Within r²SCAN+rVV10//rev-vdW-DF2, the reaction Rh(Me-amd)(CO)2* → Rh(CO)2* + Me-amd* on Rh(111) precovered with 5.7 NH per nm² (1.57 nm² cell, Me-amd: N,N'-dimethylacetamidinate) (remark: the same calculation in rev-vdW-DF2 missed its lab check on clean surfaces' barriers; the barrier may be too high, as the path starts above the reactants' lowest state; the slab's lower magnetic state isn't used; it binds differently on the clean surface) is found to have a coverage-induced shift of the transition-state energy from its clean-surface value, both relative to the gas phase of 1.45 eV.
Within RPBE//r²SCAN+rVV10, the reaction 1/2 S2(g) → S(surface) on Nb(110) slab, initially bare, with S surface coverage of 9.8 atoms per square nanometre (0.92 nm² cell) (remark: r2SCAN+rVV10 missed its lab check; a rebuilt layer, which a real surface needn't reach) is found to have an integral reaction energy at this coverage, averaged from zero coverage of -2.99 eV and a mean reaction energy between 6.5 nm⁻² and this coverage of -2.21 eV.
Within r²SCAN ΔSCF on r²SCAN+rVV10 geometries, a surface Ir atom (bonded to 9 Ir, and to Al of the adsorbate; level with the adsorbate-free surface's top heavy atom) beside the adsorbed product of the step AlHMe2 → AlMe2* + H* on bare Ir(111) (coverage 0.98 per nm²) (remark: its lab check passed, but had no case like this; the product may have lower forms) is found to have an Ir 4f7/2 BE (vs. EF, one-point calibration to experiment) of 60.31 eV, an iridium 4f7/2 core-electron binding energy shift (ΔCEBE) from the same level in the substrate of -0.50 eV, an Ir 4f7/2 CLS in the initial-state approximation, relative to the substrate peak of -0.59 eV and a final-state contribution to the Ir 4f7/2 core-level shift relative to the substrate peak of 0.09 eV.
Within rev-vdW-DF2, Al(CH3CH(CH2)CH3)3 adsorbed on Al-terminated RuAl(100) precovered with 13.6 O per nm² (1.61 nm² cell) (remark: the surface itself rearranges; the layer rearranges into a lower form than its reference; an adsorbed state may be short-lived; the search may have missed a lower arrangement of the layer; may include a further rebuilding of the surface) is found to have a d_max(Al-C) within the adsorbate of 2.07 Å and a length of the longest C-C bond within the adsorbed species of 1.55 Å.
Within HSE06 ΔSCF on r²SCAN+rVV10 geometries, a Zn atom (in C2H5Zn; bonded to C, and to 2 C and 2 Si of the surface) of reacted ZnEt2 (split into C2H5Zn (on C and Si) and C2H5 (on Si)) on clean 4H-SiC(11-20) surface (coverage 0.93 per nm²) (remark: its lab check passed, but had no case like this; its calibration, in a metal, may not carry over; other products may be lower) is found to have a Zn 2p3/2 binding energy (referenced to the vacuum level of the adsorbate-free surface, calibrated to one measured line) of 1027.71 eV.
perovskite-phase GdScO3 ((110) film at 0% biaxial strain, space group P-1, pseudocubic axes a ≤ b, single domain at 0 K and fixed strain) was studied in r²SCAN+rVV10 with PBEsol's Born charges and ε∞ (remark: not checked against measurements), where its Tr(ε_static)/3 equals 25.3, its out-of-plane static dielectric constant equals 26.9, its a-axis static dielectric constant equals 23.5, its static dielectric constant along b equals 29.0 and its static permittivity parallel to the c axis equals 23.5.
Within DFT (r2SCAN), germanium diffusing by the vacancy mechanism in titanium monosilicide (TiSi) (space group Pnma, orthorhombic) (on Si's site, paired with a vacancy of Si, axes b < c < a) (remark: not checked against measurements; activation energies built on it missed their lab check) is found to have a diffusion barrier along [100] of 3.22 eV, an Em (3D), upper bound of 3.25 eV and a peak energy of the highest impurity–vacancy exchange step, measured from the most strongly bound impurity–vacancy pair of 2.79 eV.
The reaction Mg(OCH3)* + F* + CH3OH(g) → Mg(OCH3)2* + HF(g) at a top Mg atom (originally bonded to 5 F) on MgF2 (110) (1.58 nm² cell) was studied in rev-vdW-DF2//r²SCAN+rVV10 (remark: not checked against measurements; a state may be metastable), where its energy change on ligand uptake equals 0.68 eV.
The reaction CH3* + H* → CH4(g) (recombinative desorption) at two bonded surface atoms (Ga-CH3 and Sb-H) on otherwise unpassivated GaAs(110) surface (1.35 nm² cell) was studied in ωB97M-V//r²SCAN+rVV10 (remark: not checked against measurements), where its reaction energy ΔEr to the isolated products equals -0.37 eV, its surface reaction energy excluding product desorption equals -0.58 eV and its product desorption energy equals 0.21 eV.
Within hybrid DFT (HSE06), a substitutional sodium impurity at the lead site in galena (lead sulphide) (space group Fm-3m, cubic) (remark: this method missed its lab check) is found to have a most positive stable charge state of 0.00 e and a lowest stable net charge of -1 e.
Within r²SCAN+rVV10, a cluster of 3 manganese atoms on an octahedrally coordinated (1T) HfS2 monolayer (lowest heaped or upright form) (remark: its magnetic state differs between methods) is found to have a min. d(Mn–Mn), intracluster of 2.66 Å, a distance to the nearest surface S atom of 2.35 Å, a total Bader charge of the cluster of 1.73 e, a cluster-projected net spin moment, Hirshfeld scheme of 3.9 μB and an adhesion energy relative to the free cluster frozen in its supported geometry (positive = bound) of 4.59 eV.
Within rev-vdW-DF2//r²SCAN+rVV10, the removal of one surface atom as NO(g) on initially bare ZrN(100), after replacing 7.2 N per nm² by 2 O each (0.84 nm² cell) (remark: not checked against measurements; a rebuilt layer, which a real surface needn't reach; an upper bound) is found to have an E_rem, lowest value among the sites found, any ligands sourced from the surface of 10.38 eV.
Within r²SCAN ΔSCF on r²SCAN+rVV10 geometries, a Si atom (bonded to 2 Cl, and to N and Ti of the surface) of intact adsorbed SiCl2 on bare TiN(100) (coverage 0.86 per nm²) (remark: not checked against measurements) is found to have a XPS chemical shift of Si 2p3/2 vs. Si bonded to 2 Cl in SiCl2(g) (adsorbate-free surface work function added) of -5.34 eV, an initial-state Si 2p3/2 binding energy shift (vs. Si bound to 2 Cl in gaseous SiCl2, work function of the adsorbate-free surface added) of -1.80 eV and a final-state (FS) term of the Si 2p3/2 CLS (ref. Si bound to 2 Cl in SiCl2 gas, adsorbate-free surface WF added) of -3.54 eV.
InGaZnO<sub>4</sub> (R3m) with [Tl_Ga] = 7.7×10²⁰ cm⁻³ (6.25% of all Ga sites) (host crystal with unmixed Ga and Zn layers at its undoped r2SCAN lattice constants, regularly spaced neutral dopants, without spin-orbit effects) was studied in DFT (r2SCAN) (remark: not checked against measurements), where its doping-induced valence band edge shift (aligned at the host cores) equals 0.017 eV, its valence-band-edge spectral weight after doping equals 97 %, its Tl contribution to the valence band maximum equals 0.1 %, its CBM shift upon doping, with host-core alignment equals -0.099 eV, its unfolded weight at the conduction band edge Ec equals 97 % and its percentage contribution of thallium to the conduction band minimum (CBM) equals 5.5 %.
Germanium hopping between interstitial positions in titanium diboride (TiB2) (space group P6/mmm, hexagonal) was studied in optB86b-vdW on r²SCAN geometries (remark: not checked against measurements; may not be converged with the cell's size), where its dissolution energy of Ge at the rate-limiting saddle point (reference: bulk germanium) equals 13.01 eV.
An O atom (bonded to 2 In and 1 Ga at 1.93 to 2.20 Å) in a-InGaZnO4 (cooling rate 3 K/ps) (defect-free, quenched sample 6) was studied in LAK on r²SCAN geometries (remark: such values missed their lab check; a learned potential made the glass), where its ¹⁷O quadrupole coupling constant (C_Q) equals 3.53 MHz.
Within HSE06-D3(BJ)//r²SCAN+rVV10 with a CCSD(T) cluster correction, the etch step (*N)2(*NH)Sn(NH2) + HCl(g) → (*N)2(*NH)SnCl + NH3(g) (HCl replacing NH2; Sn in place of the reacting Si atom) on β-phase Si3N4 (0001) surface functionalized with NH2 at 6.0 groups/nm² and NH at 6.0 groups/nm² (1.50 nm² cell) (remark: not checked against measurements) is found to have an E_rxn (non-interacting products minus non-interacting reactants) of -0.95 eV, a reaction energy from separated reactants to adsorbed products of -1.00 eV and a desorption energy of the gas-phase product of 0.04 eV.
Within hybrid DFT (HSE06), a single F-for-O substitution in an amorphous oxide with cation composition In:Ga:Zn = 1:1:2 (remark: a learned potential made the glass; not checked against measurements; a lower hop is often missed; one hop doesn't show how mobile it is; the sites that gave a value needn't be typical) is found to have a σ_site of the lowest single-jump barrier for F migration, charge +1 of 0.45 eV.
Ir migration by the vacancy mechanism in RhSi (space group Pnma) (starting from Ir on Si's site and a vacancy of Si, whose lowest pair has Ir moved to Rh's site, axes b < a < c) was studied in RPBE on r²SCAN geometries (remark: not checked against measurements; may not be converged with the cell's size; the host rearranges differently round the pair and the lone vacancy), where its binding energy of the solute–vacancy pair (positive values mean binding) equals 0.65 eV.
An osmium substitutional in germanium (Ge) (in its lowest form at each charge) was studied in hybrid DFT (HSE06), where its relaxation volume of the defect with charge 0 equals -3.7 Å3, its dE_f/dε for biaxial strain in the (001) plane, tension positive, q = 0 equals 22 meV/% and its strain derivative of the defect formation energy under uniaxial tension along [110], charge state 0 equals 11 meV/%.
Within DFT-PBEsol, a single Mg adatom at a triangular-microfacet step edge (B step) on the (111) face of Pt is found to have a first-neighbour Pt distance at the step foot of 2.58 Å, a Bader atomic charge at the step foot of 1.48 e and an unsigned Hirshfeld atomic spin moment at the foot of the step of 0.00 μB.
Within HISS, N on Si's site near the interface of SiO2 on Si(001) (1.5 Å into the Si from interface 2, at a site bonded to 2 O + 2 Si, Fermi level at the VBM of Si, against N2 molecules and Si) (remark: one site in one model; a nearby site is lower; a lower state of another sort isn't counted; includes a wider rearrangement of the stack; its rebonding leaves an atom further out short of a bond; not checked against measurements) is found to have a formation energy for a defect charge of -1 of 3.22 eV.
Within harmonic transition-state theory on rev-vdW-DF2, the reaction SiI* + H* → HI* + Si* on Si-terminated NiSi2(111) precovered with 15.6 Si per nm² (1.15 nm² cell) (remark: this method missed its lab check on clean surfaces' barriers; the surface itself rearranges; no saddle, and the path may rise further) is found to have a lg(kf/s⁻¹) at 200 °C, site-normalised, unit coverages of -4.2, a lg(kf/s⁻¹) at 300 °C, site-normalised, unit coverages of -1.2 and a lg(kf/s⁻¹) at 400 °C, site-normalised, unit coverages of 0.9.
zirconium trialuminide (ZrAl3) (space group I4/mmm, tetragonal) (D023 structure, in tension along [110], other stresses relaxed) was studied in DFT (r2SCAN), where its transverse strain ε_[001] under an applied tensile strain of 15% equals -3.6 %, its transverse strain ε_[001] under an applied tensile strain of 17.5% equals -4.4 % and its transverse strain ε_[001] under an applied tensile strain of 20% equals -5.6 %.
Within DD-r²SCAN, the complex formed by an aluminum vacancy and a nitrogen vacancy in aluminium nitride (AlN) (net spin 1 μB at charge -1 and 0 μB at charge -2) (remark: such values missed their lab check) is found to have an energy released on relaxing charge state -1 from the equilibrium geometry of charge state -2 to its own of 1.01 eV, a Huang-Rhys parameter for charge state -1, from the relaxed geometry of charge state -2 of 23, an energy of the effective phonon mode at charge -1, 1D configuration coordinate for the -1/-2 transition of 38 meV, an energy released on relaxing charge state -2 from the equilibrium geometry of charge state -1 to its own of 1.24 eV, a Huang-Rhys parameter for charge state -2, from the relaxed geometry of charge state -1 of 25 and an energy of the effective phonon mode at charge -2, 1D configuration coordinate for the -1/-2 transition of 45 meV.
A C atom (bonded to 3 H and C; one of 6 alike) of intact adsorbed Al(iBu)3 on hydroxylated α-Al2O3(0001), with 15.3 bridging OH per nm² (coverage 0.73 per nm²) was studied in PBEsol ΔSCF on r²SCAN+rVV10 geometries (remark: not checked against measurements), where its core-level C 1s binding-energy shift (relative to C bonded to 3 H and C in gaseous Al(iBu)3, a mean over 6 such atoms) equals -1.59 eV.
Within HSE06 on r²SCAN geometries, an O atom (bonded to 4 Zn; to 5 Zn without the defect; 3.06 Å from the defect) at an O vacancy holding one H (charge +1; as H on metal; the missing O was bonded to 1 Ga and 3 Zn; nearest metals Zn at 1.7 Å, Zn at 2.1 Å, Ga at 2.7 Å, Zn at 2.7 Å and Ga at 3.5 Å) in amorphous phase of In-Ga-Zn-O with 1:3:6 cation stoichiometry (remark: such values missed their lab check; a learned potential made the glass; the sign means little, as η is near 1) is found to have a ¹⁷O quadrupole coupling constant (C_Q) of -2.71 MHz.
Within r²SCAN+rVV10, a C atom (bonded to 3 H and N; one of 6 alike) of intact adsorbed HfCp(NMe2)3 on amorphous SiO2 with 4.1 F atoms/nm² (coverage 0.69 per nm²) (remark: one small patch, and a learned potential made the glass; the surface is metastable, as it has a lower form) is found to have a distance from C to its nearest bonded H neighbour of 1.09 Å, a largest bonded C–H distance of 1.10 Å, a carbon–nitrogen bond length of 1.44 Å and a z coordinate relative to the highest non-hydrogen atom of the slab without adsorbate of 2.1 Å.
Within DFT (r2SCAN), an O atom (bonded to 4 In; 3.34 Å from the defect) at an O vacancy holding one H (charge -1; as H on metal; the missing O was bonded to 1 In, 2 Ga and 1 Zn; nearest metals Ga at 1.6 Å, Ga at 1.6 Å, Zn at 2.1 Å, In at 2.1 Å and In at 3.7 Å) in amorphous phase of In-Ga-Zn-O with 2:1:1 cation stoichiometry (remark: not checked against measurements; a learned potential made the glass; it may ionize in a larger cell; metals trap two of the electrons, and in HSE06 such forms are almost never as stable as charge +1; without the cell's charged background, about 0.2 eV higher per unit of positive charge; with the core hole its sign may differ) is found to have an O 1s XPS binding energy shift (initial-state approximation) referenced to the mean of all O sites in the defect-free film of 0.23 eV and an initial-state contribution to the O 1s binding energy shift, referenced to the same atom with no defect present of 0.02 eV.
CH3(ads) on Ru(10-15) at a preadsorbed p-cymene coverage of 0.6 nm⁻² (1.69 nm² cell, cymene: p-cymene) was studied in rev-vdW-DF2 (remark: this method missed its lab check on clean surfaces; the search may have missed a lower arrangement of the layer), where its Ead (negative = bound) equals -2.60 eV.
Within r²SCAN+rVV10//rev-vdW-DF2, the reaction Al(CH3)F* → Al(CH3)* + F* on Al-terminated Ni2Al3(10-11) (remark: the same calculation in rev-vdW-DF2 missed its lab check) is found to have an activation energy (Ea) relative to the adsorbed reactant state of 0.52 eV.
Within DD-r²SCAN, a native phosphorus interstitial in gallium(III) phosphide (GaP) (net spin 0 μB at charge +1 and 1 μB at charge 0, in a metastable form at charge +1) is found to have a (+/0) CTL above the VBM of 0.41 eV and a (+/0) CTL below the CBM of 1.94 eV.